First-principles data

Compound  System  Theory  Remark  Calculated slab band gap before the recoil [eV]
Si(110), with one H on each top Si atom, then modified (added H: 4.8 per nm²)  recoil ejection of SiH3 from the surface, whole SiH<sub>3</sub> group kicked along the outward surface normal, 1 Si–Si bond to the surface, group's Si atom 0.97 Å below the topmost atom, 1.25 nm² cell, 0 K  r2SCAN  on a coarse k-mesh that may miss the band edges  2.16